Computed values

NiCl2(10-14) with one added NiCl2 unit, reaction Ni(NH3)* + NH3(g) → Ni(NH3)2* at the added Ni atom (originally bonded to 4 Cl), 1.44 nm² cell | rev-vdW-DF2//r2SCAN+rVV10 (remark: not checked against measurements; its electronic state is in doubt) | reaction energy for uptake of the ligand: -1.09 eV
fluorine-passivated β-Ga2O3(010) with 11.6 fluorine atoms per nm², reaction Ga* + F* + Zn(C2H5)2(g) → Ga(C2H5)* + ZnF(C2H5)(g) at a top Ga atom (originally bonded to 3 F and 2 O), 1.37 nm² cell | ωB97M-V//r2SCAN+rVV10 (remark: not checked against measurements; the surface is metastable, as it has a lower form) | reaction energy for uptake of the ligand: -0.26 eV
(100) HfF4, reaction Hf* + CO(g) → Hf(CO)* at a top Hf atom (originally bonded to 6 F), 1.52 nm² cell | rev-vdW-DF2//r2SCAN+rVV10 (remark: not checked against measurements) | reaction energy for uptake of the ligand: -0.40 eV
(100) surface of β-ZrF4, reaction Zr(OCH3)* + F* + Si(CH3)3(OCH3)(g) → Zr(OCH3)2* + SiF(CH3)3(g) at a top Zr atom (originally bonded to 6 F), 1.54 nm² cell | r2SCAN+rVV10 (remark: not checked against measurements; a state may be metastable) | reaction energy for uptake of the ligand: -0.26 eV
fluorinated monoclinic ZrO2(-111), with 18.0 F per nm², reaction Zr(OCH3)2* + F* + Si(CH3)3(OCH3)(g) → Zr(OCH3)3* + SiF(CH3)3(g) at a top Zr atom (originally bonded to already come out onto the surface, 6.4 Å from its site, and has 6 F), in a rebuilt form of the surface, 1.33 nm² cell | RPBE//r2SCAN+rVV10 (remark: not checked against measurements; includes a rearrangement of the surface; the surface has many rebuilt forms, and lower ones may exist; the surface is metastable, as it has a lower form) | reaction energy for uptake of the ligand: -0.11 eV
Ru(0001) with an adatom, reaction Ru* + CO(g) → Ru(CO)* at the added Ru atom (originally bonded to 3 Ru), 1.57 nm² cell | r2SCAN+rVV10 (remark: not checked against measurements; its electronic state is in doubt) | reaction energy for uptake of the ligand: -1.97 eV
bare rutile TiO2(110), reaction Ti* + HCOOH(g) → Ti(HCOO)* + H* (on O) at a top Ti atom (originally bonded to 5 O), 1.15 nm² cell | RPBE//r2SCAN+rVV10 (remark: not checked against measurements; sensitive to the slab's thickness) | reaction energy for uptake of the ligand: -0.80 eV
ScF3(100) (5-fold-coordinated site), reaction Sc* + F* + HBr(g) → ScBr* + HF(g) at a top Sc atom (originally bonded to 5 F), 1.62 nm² cell | RPBE//r2SCAN+rVV10 (remark: not checked against measurements) | reaction energy for uptake of the ligand: 0.28 eV
ZnF2(110) with one added ZnF2 unit, reaction Zn* + F* + SiCl4(g) → ZnCl* + SiFCl3(g) at the added Zn atom (originally bonded to 5 F), 1.65 nm² cell | r2SCAN+rVV10 (remark: not checked against measurements) | reaction energy for uptake of the ligand: -0.95 eV
amorphous HfO2 with 6.7 F/nm², reaction Hf(PMe3)* + PMe3(g) → Hf(PMe3)2* at a top Hf atom (originally bonded to 5 F and 1 O), 1.19 nm² cell | ωB97M-V//r2SCAN+rVV10 (remark: not checked against measurements; a state may be metastable; crowded by its periodic images; one patch of a glass that a learned potential made; the surface is metastable, as it has a lower form) | reaction energy for uptake of the ligand: -0.13 eV
fluorinated α-Al2O3(0001), with 15.3 F per nm², reaction AlCl2* + F* + HCl(g) → AlCl3* + HF(g) at a top Al atom (originally bonded to 3 O and 3 F), 1.37 nm² cell | ωB97M-V//r2SCAN+rVV10 (remark: not checked against measurements; a state may be metastable) | reaction energy for uptake of the ligand: 1.33 eV
(100) LiF, reaction Li* + F* + H2(g) → LiH* + HF(g) at a top Li atom (originally bonded to 5 F), 1.18 nm² cell | HSE06-D3(BJ)//r2SCAN+rVV10 (remark: not checked against measurements) | reaction energy for uptake of the ligand: 2.43 eV
fluorinated wurtzite ZnO(10-10), with 11.9 F per nm², reaction Zn* + THF(g) → Zn(THF)* at a top Zn atom (originally bonded to 4 F and 1 O), 1.34 nm² cell | ωB97M-V//r2SCAN+rVV10 (remark: not checked against measurements; the surface is metastable, as it has a lower form) | reaction energy for uptake of the ligand: -1.08 eV
clean SnO2(110) (rutile), reaction Sn* + CH3OH(g) → Sn(OCH3)* + H* (on O) at a top Sn atom (originally bonded to 5 O), 1.29 nm² cell | r2SCAN+rVV10 (remark: not checked against measurements; sensitive to the slab's thickness) | reaction energy for uptake of the ligand: -2.07 eV
fluorine-terminated bixbyite-type Y2O3(111) with a F surface density of 3.1 nm⁻², reaction Y* + F* + Hhfac(g) → Y(hfac)* + HF(g) at a top Y atom (originally bonded to 3 O and 3 F), 1.94 nm² cell | RPBE//r2SCAN+rVV10 (remark: not checked against measurements; a state may be metastable) | reaction energy for uptake of the ligand: 1.34 eV
fluorine-terminated bixbyite-type In2O3(111) with a F surface density of 3.4 nm⁻², reaction In* + F* + Ga(NMe2)3(g) → In(NMe2)* + GaF(NMe2)2(g) at a top In atom (originally bonded to 3 O and 3 F), 1.78 nm² cell | HSE06-D3(BJ)//r2SCAN+rVV10 (remark: not checked against measurements) | reaction energy for uptake of the ligand: -0.04 eV
(111) CaF2, reaction Ca(CH3)* + F* + Al(CH3)3(g) → Ca(CH3)2* + AlF(CH3)2(g) at a top Ca atom (originally bonded to 7 F), 1.52 nm² cell | ωB97M-V//r2SCAN+rVV10 (remark: not checked against measurements) | reaction energy for uptake of the ligand: 1.04 eV
YF3(010), reaction Y(C2H5)* + F* + C2H6(g) → Y(C2H5)2* + HF(g) at a top Y atom (originally bonded to 8 F), 1.66 nm² cell | ωB97M-V//r2SCAN+rVV10 (remark: not checked against measurements) | reaction energy for uptake of the ligand: 2.99 eV
InF3(01-12), reaction In* + F* + HCl(g) → InCl* + HF(g) at a top In atom (originally bonded to 6 F), 1.17 nm² cell | r2SCAN+rVV10 (remark: not checked against measurements) | reaction energy for uptake of the ligand: -0.31 eV
α-AlF3(01-12) with a single AlF3 ad-unit, reaction Al* + NH3(g) → Al(NH3)* at the added Al atom (originally bonded to 5 F), 1.92 nm² cell | r2SCAN+rVV10 (remark: not checked against measurements; a state may be metastable) | reaction energy for uptake of the ligand: -1.13 eV
(0001) LaF3, reaction La* + F* + Al(CH3)3(g) → La(CH3)* + AlF(CH3)2(g) at a top La atom (originally bonded to 9 F), 1.33 nm² cell | HSE06-D3(BJ)//r2SCAN+rVV10 (remark: not checked against measurements) | reaction energy for uptake of the ligand: 0.84 eV
(10-14) MgCl2, reaction Mg(C2H5)* + Cl* + C2H6(g) → Mg(C2H5)2* + HCl(g) at a top Mg atom (originally bonded to 5 Cl), 1.56 nm² cell | rev-vdW-DF2//r2SCAN+rVV10 (remark: not checked against measurements) | reaction energy for uptake of the ligand: 2.84 eV
F-covered monoclinic ZrO2(-111), 18.0 F atoms/nm², reaction Zr* + F* + Hacac(g) → Zr(acac)* + HF(g) at a top Zr atom (originally bonded to already come out onto the surface, 6.4 Å from its site, and has 6 F), in a rebuilt form of the surface, 1.33 nm² cell | ωB97M-V//r2SCAN+rVV10 (remark: not checked against measurements; includes a rearrangement of the surface; the surface has many rebuilt forms, and lower ones may exist; the surface is metastable, as it has a lower form) | reaction energy for uptake of the ligand: -1.03 eV
amorphous SiO2 with 4.1 F per nm², reaction Si* + F* + H(Me2amd)(g) → Si(Me2amd)* + HF(g) (Me2amd = N,N'-dimethylacetamidinate) at a top Si atom (originally bonded to 3 O and 1 F), 1.45 nm² cell | rev-vdW-DF2//r2SCAN+rVV10 (remark: not checked against measurements; a state may be metastable; one patch of a glass that a learned potential made) | reaction energy for uptake of the ligand: 0.45 eV
β-ZrF4(100) carrying one extra ZrF4 formula unit, reaction Zr* + F* + SiCl4(g) → ZrCl* + SiFCl3(g) at the added Zr atom (originally bonded to 6 F), 1.54 nm² cell | r2SCAN+rVV10 (remark: not checked against measurements) | reaction energy for uptake of the ligand: -0.27 eV
a-AlOF, reaction Al(OCH3)2* + F* + Si(CH3)3(OCH3)(g) → Al(OCH3)3* + SiF(CH3)3(g) at a top Al atom (originally bonded to 4 F and 2 O), in a rebuilt form of the surface, 1.39 nm² cell | ωB97M-V//r2SCAN+rVV10 (remark: not checked against measurements; one site of one small amorphous model) | reaction energy for uptake of the ligand: -0.23 eV
MnCl2(10-14), reaction Mn* + PMe3(g) → Mn(PMe3)* at a top Mn atom (originally bonded to 5 Cl), 1.58 nm² cell | rev-vdW-DF2//r2SCAN+rVV10 (remark: not checked against measurements) | reaction energy for uptake of the ligand: -1.17 eV
a-GaF3, reaction GaCl* + F* + SiCl4(g) → GaCl2* + SiFCl3(g) at a top Ga atom (originally bonded to 5 F), 1.39 nm² cell | HSE06-D3(BJ)//r2SCAN+rVV10 (remark: not checked against measurements; a state may be metastable; one site of one small amorphous model) | reaction energy for uptake of the ligand: -0.64 eV